Computed values

a free-standing (101) film of 8 cation layers cut from polar orthorhombic (Pca21) Hf0.5Zr0.5O2, polar axis c, Hf and Zr in alternate planes, with 5 H2O taken up on each face per 37 Å² cell by r2SCAN+rVV10 (remark: not checked against measurements) → cation layer 7–8 spacing change vs. bulk (layer 1 at the positive polar face) 1.2 %